Computed values

[harmonic transition-state theory on optB88-vdW//rev-vdW-DF2] H elimination from adsorbed cyclo[CH(SiH₃)CHCHCHCH] to adsorbed cyclo[CH(SiH₂)CHCHCHCH] plus adsorbed H on the Si-terminated CoSi₂(111) surface (remark: the same calculation in rev-vdW-DF2 missed its lab check on barriers; DFT didn't follow the whole path): log10(k_f/s⁻¹) at 200 °C = 5.0, log10(k_f/s⁻¹) at 300 °C = 6.4, log10(k_f/s⁻¹) at 400 °C = 7.4, log10 of the reverse reaction rate per site in s⁻¹ at unit coverages and 300 °C = 1.8, log10 of the reaction probability per gas-surface collision at 300 °C = -5.2